{"formula": "Sr2ScVO5", "sg": "Ima2, #46", "xc": "PBE+U", "largest atomic spin magnetic moment [Bohr magnetons]": 1.880}